Calculated properties

gas-phase dissociative ionization e⁻ + Te(OH)(OEt) → Te(OH) + OEt⁺ (rearranged) + 2 e⁻ by B2GP-PLYP-D3(BJ)//ωB97X-D3(BJ) (remark: not checked against measurements) → minimum energy thermochemically required for the reaction at 0 K 8.66 eV